Task: estimate the DFT-r2SCAN result for substitutional tellurium on the carbon site (TeC) in 4H-silicon carbide (4H, C(k) site, neutral charge state).
Answer: interatomic separation r(Te-Si) for the 2 Si atoms closest to Te 2.35 Å, Te–Si bond-stretching stiffness for each of the 2 Si atoms closest to Te 14.3 eV/Å², distance between Te and its 3rd closest Si neighbor 2.36 Å, spring constant for stretching between tellurium and the 3rd closest silicon atom 13.4 eV/Å², 4th shortest Te–Si interatomic distance 2.50 Å and bond-stretching force constant k between Te and its 4th closest Si atom 6.5 eV/Å²